monoclinic Ba3Pd2Ge4 in C2/m | DFT-r2SCAN | formation energy from the elements -0.73 eV per atom